Computed values

Task: estimate the r2SCAN+rVV10 result for a Pca2_1 HfO<sub>2</sub> (011) slab in vacuum (8 cation layers) (c-axis polarization, 3 NH<sub>3</sub> added to each side of the slab, in-plane cell area 37 Å²) (remark: not checked against measurements).
Answer: avg. O bond length (O CN = 3, negative polar face) 2.08 Å, average Bader charge of 3-fold cation-coordinated oxygen at the negatively polarized surface -1.30 e, mean bond distance to the cations for 2-coordinate OH on the negatively polarised face 2.18 Å and Bader charge averaged over OH species bonded to 2 cations at the surface with negative bound charge -0.71 e

Task: estimate the DD-RSH-CAM result for a Mo<sub>i</sub> center in ferroelectric LiNbO<sub>3</sub> (remark: a lower state may be missing; a further charge may be stable; this method missed its lab check).
Answer: minimum stable charge state 0.00 e

Task: estimate the r2SCAN + SOC result for LaRuGe (lanthanum ruthenium germanide) in P4/nmm, #129 (cell and coordinates from the r²SCAN meta-GGA).
Answer: average Fermi velocity 3.30 ×10⁵ m/s

Q: What does r²SCAN give for an O atom (bonded to 4 In; 3.94 Å from the defect) at interstitial H (charge -1; as a hydroxyl; nearest metals Ga at 2.6 Å, In at 2.6 Å, Ga at 2.6 Å, In at 2.7 Å and Ga at 3.1 Å) in amorphous 2:2:1 indium-gallium-zinc oxide (remark: not checked against measurements; a learned potential made the glass; it may ionize in a larger cell; metals trap two of the electrons, and in HSE06 such forms are almost never as stable as charge +1; without the cell's charged background, about 0.2 eV higher per unit of positive charge; with the core hole its sign may differ)?
A: The initial-state O 1s binding energy relative to the average for oxygen in the defect-free film is -0.28 eV and the O 1s binding energy shift in the initial-state approximation, relative to the same atom without the defect is -0.27 eV.

Q: What does ωB97X-D3(BJ) give for the gas-phase protolysis Ni(CH2CHCH2)Cp + HCOOH → Ni(HCOO)Cp + CH3CHCH2?
A: The triplet-path activation entropy from the free reactants (298 K, 1 bar) is -153.8 J/(mol K) and the ΔZPE‡ relative to separated reactants (triplet path) is -10.8 kJ mol⁻¹.

Task: estimate the DD-r2SCAN result for a Hg<sub>Si</sub> center in beta-Si<sub>3</sub>N<sub>4</sub> in P6<sub>3</sub>/m, #176 (spin state with total moment 1 μB for defect charge -1 and 0 μB for defect charge -2) (remark: such values missed their lab check).
Answer: emission FWHM at 0 K for electron capture in charge state -1 0.52 eV and PL FWHM (0 K, hole capture, initial charge -2) 0.48 eV

Q: What does r2SCAN with semicore states give for an O atom (bonded to 1 In, 1 Ga and 2 Zn at 1.86 to 2.17 Å) in amorphous 3:1:2 indium-gallium-zinc oxide (no defects, quench #6) (remark: such values missed their lab check; a learned potential made the glass)?
A: The C_Q (e²qQ/h) of ¹⁷O is -4.57 MHz.

Q: What does DD-PBE0 on HSE06 geometries give for an O<sub>P</sub> center in zincblende InP in F-43m, #216 (charge 0, spin 1/2, about Td symmetry, nucleus: In with 1 O at 2.31 Å and 3 P at 2.58 to 2.59 Å, 2.31 Å from the atom with the most spin, mean of 4 alike) (remark: the isotropic part lacks core polarization)?
A: The Fermi contact hyperfine parameter a of ¹¹⁵In is 779 MHz and the ¹¹⁵In dipolar hyperfine coupling T (A∥ = A<sub>iso</sub> + 2T) is 24.3 MHz.

Task: estimate the optB88-vdW//rev-vdW-DF2 result for the reaction SiBrCl* → SiCl* + Br* on Si-terminated Mo3Si(110) (remark: not checked against measurements).
Answer: reaction energy with each species adsorbed separately -0.03 eV

Task: estimate the transition-state theory on rev-vdW-DF2//r2SCAN+rVV10 result for the reaction SiH3Cl(g) → SiH2Cl* + H* (dissociative adsorption) at the two atoms of one dimer (bare Si and bare Si) on bare silicon (001) wafer surface, 2×1 reconstructed (2.36 nm² supercell) (remark: r2SCAN+rVV10 missed its lab check on barriers).
Answer: common logarithm of the barrier-crossing frequency per free site, in s⁻¹, from the gas at 1 Torr and 400 °C 3.1, common logarithm of the barrier-crossing frequency per free site, in s⁻¹, from the gas at 1 Torr and 600 °C 2.8, common logarithm of the barrier-crossing frequency per free site, in s⁻¹, from the gas at 1 Torr and 800 °C 2.7, common logarithm of the barrier-crossing frequency per free site, in s⁻¹, from the gas at 1 Torr and 1000 °C 2.6, log10(k/s⁻¹) from the adsorbed state at 400 °C 11.1 and log10(k/s⁻¹) from the adsorbed state at 600 °C 11.3

Q: What does rev-vdW-DF2 with spin-orbit coupling give for a parallel bilayer of MoSe2 on WSe2 in AbA BcB stacking (sites lettered from the bottom, anions in capitals, strained to a common lattice, doped by two symmetric gates, carriers at 300 K, atoms held fixed) (remark: not checked against measurements)?
A: The fractional carrier population of layer 1 from the bottom at a p-type doping of 3×10¹³ cm⁻² is 0.74, the fractional carrier population of layer 2 from the bottom at a p-type doping of 3×10¹³ cm⁻² is 0.26, the fractional carrier population of layer 1 from the bottom at a p-type doping of 1×10¹³ cm⁻² is 0.89, the fractional carrier population of layer 2 from the bottom at a p-type doping of 1×10¹³ cm⁻² is 0.11, the fractional carrier population of layer 1 from the bottom at a p-type doping of 0.3×10¹³ cm⁻² is 0.96 and the fractional carrier population of layer 2 from the bottom at a p-type doping of 0.3×10¹³ cm⁻² is 0.04.

Q: What does rev-vdW-DF2 give for the reaction CO* → C* + O* on Mo(321)?
A: The r(C···O) of the scissile bond in the transition structure is 1.81 Å, the magnitude of the TS imaginary frequency with the slab atoms held fixed is 519 cm-1, the net charge on the adsorbate at the saddle point (Bader partitioning) is -1.70 e and the zero-point energy correction to the forward activation energy is -0.04 eV.

Task: estimate the r2SCAN + transition-state theory with r2SCAN vibrations result for Al–vacancy pair on the Zr sublattice in Al-Zr compound Al<sub>3</sub>Zr in I4/mmm, #139 (D0₂₃ structure) (remark: this method missed its lab check on diffusion in compounds; a lower path may exist; an unusually large prefactor, for which the harmonic approximation is untested).
Answer: base-10 logarithm of the c-axis defect diffusivity in cm²/s at 300 °C -43.2

Task: estimate the r2SCAN+rVV10 result for La–Al co-doped polar o-phase Hf<sub>0.5</sub>Zr<sub>0.5</sub>O<sub>2</sub> (Pca2_1) with La on 6.25% and Al on 6.25% of cation sites, compensated by vacancies on 3.12% of O sites (zero pressure, one Hf<sub>14</sub>Zr<sub>14</sub>La<sub>2</sub>Al<sub>2</sub>O<sub>62</sub> SQS) (remark: the polar phase is strongly distorted).
Answer: mean La charge state from Bader partitioning, positive for electron loss 2.15 e, mean Hf charge state from Bader partitioning, positive for electron loss 2.72 e, mean Zr charge state from Bader partitioning, positive for electron loss 2.68 e, mean Al charge state from Bader partitioning, positive for electron loss 2.59 e and mean O charge state from Bader partitioning, positive for electron loss -1.37 e

Task: estimate the HSE06-D3(BJ)//r2SCAN+rVV10 result for the reaction O-H* + Ru(EtCp)(dmpd) → O-Ru(EtCp)* + Hdmpd (first ligand exchange; dmpd = 2,4-dimethylpentadienyl) on α-cristobalite SiO<sub>2</sub>(101) with single silanols (one OH per surface Si) at 4.9 per nm² (1.63 nm² supercell) (remark: r2SCAN+rVV10 missed its lab check on barriers).
Answer: activation energy with respect to the adsorbed reactant 1.25 eV, ΔE<sub>TS</sub> with reactants at infinite separation as reference 0.17 eV, reverse barrier from the adsorbed products 0.61 eV and overall barrier height, largest energy difference between any state and a later, higher one, counting desorption 2.45 eV

Q: What does r²SCAN give for the recoil ejection of CuF from the surface of clean Cu(111) surface after addition of 4.6 F/nm² (kick along the outward normal to the group CuF as a whole with ligands that it shared with its neighbours, which has 9 Cu-Cu and 2 F-Cu bonds to the surface and whose Cu lies 1.45 Å below the highest atom, 0.66 nm² cell at 0 K) (remark: this method missed its lab check on differences between elements' cohesive energies)?
A: The rigid separation energy of neutral CuF from the surface (no atoms relaxed) is 5.21 eV.

Task: estimate the B3LYP-D4/C-PCM with 12 explicit outer waters result for the [ScF<sub>6</sub>]³⁻ trianion in the aqueous phase (octahedral, S = 0).
Answer: mean Sc–F bond distance 2.041 Å, number of hydrogen bonds donated to outer-sphere water molecules 0.00 and total number of HBs accepted from the outer solvating waters 11

Task: estimate the PW6B95-D3(BJ)//ωB97X-D3(BJ) result for the gas-phase reaction WCl5 + Si(OH)(NH2)3 → W(OSi(NH2)3)Cl4 + HCl (second reactant: a molecular model of a silanol on nitride; surface modeled: silicon nitride) (remark: not checked against measurements; strong spin-orbit coupling is left out).
Answer: ΔH of reaction at 298 K -62.5 kJ mol⁻¹

Task: estimate the ωB97M-V//PBE0-D3(BJ) result for the gas-phase reaction Zn(NEtMe)2 + H2S → Zn(NEtMe)(SH) + HNEtMe (remark: not checked against measurements; the reactants first form a complex; the barrier from the reactants' complex may be much higher).
Answer: ΔH‡ (298 K), one step, relative to separated reactants -11.6 kJ mol⁻¹, Gibbs free energy of activation at 298 K and 1 bar (one step, relative to separated reactants) 35 kJ mol⁻¹, Gibbs free energy of activation at 500 K and 1 bar (one step, relative to separated reactants) 67 kJ mol⁻¹ and Gibbs free energy of activation at 700 K and 1 bar (one step, relative to separated reactants) 99 kJ mol⁻¹

Task: estimate the HSE06 result for wurtzite Ga0.75Sc0.25N with La on 16.7% of the cation sites (stress-free, one quasi-random Ga28Sc12La8N48 cell) (remark: the same calculation in r2SCAN+rVV10 missed its lab check).
Answer: ion-clamped dielectric constant perpendicular to c 5.84 and optical dielectric constant along the c-axis 5.92

Task: estimate the PBE0-D3(BJ)//ωB97X-D3(BJ) result for the gas-phase protolysis SiHCl3 + CH3CH(CH3)OH → SiHCl2OCH(CH3)2 + HCl (remark: the same calculation in ωB97M-V missed its lab check on activation energies).
Answer: enthalpy of activation at 298 K (singlet pathway, from separated reactants) 34.4 kJ mol⁻¹

Task: estimate the PW6B95-D3(BJ)//ωB97X-D3(BJ) result for the silylation channel of the gas-phase TaF<sub>5</sub> + Si<sub>2</sub>Cl<sub>6</sub> reaction leading to Ta(SiCl<sub>3</sub>)F<sub>4</sub> + SiCl<sub>3</sub>F (remark: not checked against measurements).
Answer: enthalpy of activation at 298 K (singlet pathway, from separated reactants) 106.8 kJ mol⁻¹

Q: What does RPBE//r2SCAN+rVV10 give for the etch step (*Ge)2SiCl2 + HCl(g) → (*Ge)SiCl3 + *GeH (HCl breaking the Si-Ge back bond; once the site has reacted with 1 Cl2) on (2×1)-reconstructed Si<sub>0.5</sub>Ge<sub>0.5</sub>(100) surface with each dimer atom terminated by one chlorine atom (Si site with initial bond lengths Si-Cl 2.03, 2.09 Å and Si-Ge 2.37, 2.43 Å, breaking the 2.37 Å bond, 1.22 nm² cell) (remark: not checked against measurements; includes the strain of a crowded layer; one random arrangement of the alloy; other bonds change too)?
A: The relative energy of the product (separated reactants = 0) is 0.54 eV.

Task: estimate the r2SCAN + Boltzmann transport with a constant mean free path result for fcc Ca in Fm-3m (r2SCAN structure) (remark: this method missed its lab check; the bands' parts of the mean Hall coefficient nearly cancel, so unequal scattering could change even its sign).
Answer: apparent carrier conc. n<sub>Hall</sub> at 295 K (from magnitude of avg. R<sub>H</sub>) 21.3 ×10²² cm⁻³ and Hall mobility at 295 K divided by the mean free path in nm 0.230 cm²/(V s)